According to scalar-relativistic r2SCAN, a single gas-phase pair of neutral Si and Tl atoms (lowest-lying electronic state obtained) has a highest occupied orbital eigenvalue εH at 0.6 Å of -2.19 eV, a highest occupied orbital eigenvalue εH at 0.7 Å of -3.41 eV, a highest occupied orbital eigenvalue εH at 0.8 Å of -7.49 eV, a highest occupied orbital eigenvalue εH at 0.9 Å of -6.46 eV, a highest occupied orbital eigenvalue εH at 1 Å of -6.11 eV and a highest occupied orbital eigenvalue εH at 1.1 Å of -5.75 eV. According to scalar-relativistic r2SCAN, a single gas-phase pair of neutral Sr and Hg atoms (lowest-lying electronic state obtained) has a highest occupied orbital eigenvalue εH at 1.4 Å of -3.22 eV, a highest occupied orbital eigenvalue εH at 1.5 Å of -3.07 eV, a highest occupied orbital eigenvalue εH at 1.6 Å of -2.92 eV, a highest occupied orbital eigenvalue εH at 1.8 Å of -3.24 eV, a highest occupied orbital eigenvalue εH at 2 Å of -3.16 eV and a highest occupied orbital eigenvalue εH at 2.2 Å of -2.96 eV. According to scalar-relativistic r2SCAN, a single gas-phase pair of neutral Li and Ag atoms (lowest-lying electronic state obtained) has a highest occupied orbital eigenvalue εH at 1.4 Å of -4.57 eV, a highest occupied orbital eigenvalue εH at 1.5 Å of -4.57 eV, a highest occupied orbital eigenvalue εH at 1.6 Å of -4.55 eV, a highest occupied orbital eigenvalue εH at 1.8 Å of -4.46 eV and a highest occupied orbital eigenvalue εH at 2 Å of -4.35 eV. At the scalar-relativistic r2SCAN level, a single gas-phase pair of neutral Ni and Kr atoms (lowest-lying electronic state obtained) shows a highest occupied orbital eigenvalue εH at 1.2 Å of -5.97 eV, a highest occupied orbital eigenvalue εH at 1.3 Å of -5.53 eV, a highest occupied orbital eigenvalue εH at 1.4 Å of -5.14 eV, a highest occupied orbital eigenvalue εH at 1.5 Å of -4.59 eV, a highest occupied orbital eigenvalue εH at 1.6 Å of -4.09 eV and a highest occupied orbital eigenvalue εH at 1.8 Å of -3.43 eV. According to scalar-relativistic r2SCAN, an isolated pair of neutral F and K atoms (lowest electronic state found) has a highest occupied orbital eigenvalue εH at 0.4 Å of -2.96 eV, a highest occupied orbital eigenvalue εH at 0.45 Å of -3.56 eV, a highest occupied orbital eigenvalue εH at 0.5 Å of -3.35 eV, a highest occupied orbital eigenvalue εH at 0.6 Å of -3.27 eV, a highest occupied orbital eigenvalue εH at 0.7 Å of -3.04 eV and a highest occupied orbital eigenvalue εH at 0.8 Å of -2.96 eV. At the scalar-relativistic r2SCAN level, a single gas-phase pair of neutral Sr and Mo atoms (lowest-lying electronic state obtained) shows a highest occupied orbital eigenvalue εH at 1.4 Å of -4.05 eV, a highest occupied orbital eigenvalue εH at 1.5 Å of -3.77 eV, a highest occupied orbital eigenvalue εH at 1.6 Å of -3.56 eV, a highest occupied orbital eigenvalue εH at 1.8 Å of -3.33 eV, a highest occupied orbital eigenvalue εH at 2 Å of -3.06 eV and a highest occupied orbital eigenvalue εH at 2.2 Å of -3.36 eV. According to scalar-relativistic r2SCAN, an isolated pair of neutral Ti and Co atoms (lowest electronic state found) has a highest occupied orbital eigenvalue εH at 0.2 Å of -4.56 eV, a highest occupied orbital eigenvalue εH at 0.25 Å of -4.76 eV, a highest occupied orbital eigenvalue εH at 0.3 Å of -5.16 eV, a highest occupied orbital eigenvalue εH at 0.35 Å of -5.63 eV, a highest occupied orbital eigenvalue εH at 0.4 Å of -5.68 eV and a highest occupied orbital eigenvalue εH at 0.45 Å of -4.54 eV. At the scalar-relativistic r2SCAN level, a single gas-phase pair of neutral As and Rb atoms (lowest-lying electronic state obtained) shows a highest occupied orbital eigenvalue εH at 2.2 Å of -3.66 eV, a highest occupied orbital eigenvalue εH at 2.4 Å of -3.23 eV, a highest occupied orbital eigenvalue εH at 2.6 Å of -3.01 eV and a highest occupied orbital eigenvalue εH at 2.8 Å of -2.82 eV. At the scalar-relativistic r2SCAN level, a single gas-phase pair of neutral Br and Zr atoms (lowest-lying electronic state obtained) shows a highest occupied orbital eigenvalue εH at 0.7 Å of -3.08 eV, a highest occupied orbital eigenvalue εH at 0.8 Å of -3.07 eV, a highest occupied orbital eigenvalue εH at 0.9 Å of -3.14 eV, a highest occupied orbital eigenvalue εH at 1 Å of -3.28 eV, a highest occupied orbital eigenvalue εH at 1.1 Å of -2.83 eV and a highest occupied orbital eigenvalue εH at 1.2 Å of -2.95 eV. According to scalar-relativistic r2SCAN, a single gas-phase pair of neutral Fe and Cs atoms (lowest-lying electronic state obtained) has a highest occupied orbital eigenvalue εH at 1.3 Å of -4.57 eV, a highest occupied orbital eigenvalue εH at 1.4 Å of -4.07 eV, a highest occupied orbital eigenvalue εH at 1.5 Å of -3.65 eV, a highest occupied orbital eigenvalue εH at 1.6 Å of -3.26 eV, a highest occupied orbital eigenvalue εH at 1.8 Å of -2.77 eV and a highest occupied orbital eigenvalue εH at 2 Å of -3.38 eV. According to scalar-relativistic r2SCAN, a single gas-phase pair of neutral Cd and Hf atoms (lowest-lying electronic state obtained) has a highest occupied orbital eigenvalue εH at 0.9 Å of -4.15 eV, a highest occupied orbital eigenvalue εH at 1 Å of -4.05 eV, a highest occupied orbital eigenvalue εH at 1.1 Å of -3.96 eV, a highest occupied orbital eigenvalue εH at 1.2 Å of -3.85 eV, a highest occupied orbital eigenvalue εH at 1.3 Å of -4.67 eV and a highest occupied orbital eigenvalue εH at 1.4 Å of -4.63 eV. According to scalar-relativistic r2SCAN, an isolated pair of neutral K and Hf atoms (lowest electronic state found) has a highest occupied orbital eigenvalue εH at 0.3 Å of -4.77 eV, a highest occupied orbital eigenvalue εH at 0.35 Å of -4.64 eV, a highest occupied orbital eigenvalue εH at 0.4 Å of -4.32 eV, a highest occupied orbital eigenvalue εH at 0.45 Å of -4.03 eV, a highest occupied orbital eigenvalue εH at 0.5 Å of -4.01 eV and a highest occupied orbital eigenvalue εH at 0.6 Å of -4.37 eV. According to scalar-relativistic r2SCAN, an isolated pair of neutral Br and Hf atoms (lowest electronic state found) has a highest occupied orbital eigenvalue εH at 0.8 Å of -3.60 eV, a highest occupied orbital eigenvalue εH at 0.9 Å of -3.87 eV, a highest occupied orbital eigenvalue εH at 1 Å of -3.96 eV, a highest occupied orbital eigenvalue εH at 1.1 Å of -3.89 eV, a highest occupied orbital eigenvalue εH at 1.2 Å of -3.97 eV and a highest occupied orbital eigenvalue εH at 1.3 Å of -3.99 eV. At the scalar-relativistic r2SCAN level, a single gas-phase pair of neutral Be and Sn atoms (lowest-lying electronic state obtained) shows a highest occupied orbital eigenvalue εH at 0.9 Å of -5.52 eV, a highest occupied orbital eigenvalue εH at 1 Å of -5.48 eV, a highest occupied orbital eigenvalue εH at 1.1 Å of -5.37 eV, a highest occupied orbital eigenvalue εH at 1.2 Å of -5.20 eV, a highest occupied orbital eigenvalue εH at 1.3 Å of -5.00 eV and a highest occupied orbital eigenvalue εH at 1.4 Å of -4.79 eV. According to scalar-relativistic r2SCAN, a single gas-phase pair of neutral N and Cd atoms (lowest-lying electronic state obtained) has a highest occupied orbital eigenvalue εH at 1.6 Å of -5.22 eV, a highest occupied orbital eigenvalue εH at 1.8 Å of -4.94 eV, a highest occupied orbital eigenvalue εH at 2 Å of -5.17 eV and a highest occupied orbital eigenvalue εH at 2.2 Å of -5.37 eV. According to scalar-relativistic r2SCAN, a single gas-phase pair of neutral Zn and Se atoms (lowest-lying electronic state obtained) has a highest occupied orbital eigenvalue εH at 0.6 Å of -2.50 eV, a highest occupied orbital eigenvalue εH at 0.7 Å of -2.33 eV, a highest occupied orbital eigenvalue εH at 0.8 Å of -6.14 eV, a highest occupied orbital eigenvalue εH at 0.9 Å of -6.86 eV, a highest occupied orbital eigenvalue εH at 1 Å of -7.22 eV and a highest occupied orbital eigenvalue εH at 1.1 Å of -7.50 eV.